[r2SCAN] MoW3Pt8 (C2/m): theoretical density = 20.09 g/cc, mean nearest-neighbor separation = 2.730 Å, cell parameter a = 9.210 Å, length of lattice vector b = 8.309 Å, lattice constant c = 4.836 Å, lattice angle β of the conventional cell = 99.53 degrees
[r2SCAN] Sc4Y4As4BiSb3 (R3m): theoretical density = 5.810 g/cc, mean nearest-neighbor separation = 2.860 Å, cell parameter a = 8.257 Å, lattice constant c = 20.47 Å, average distance d_avg from Sb to the 6 nearest atoms = 3.008 Å, average distance d_avg from Bi to the 6 nearest atoms = 3.029 Å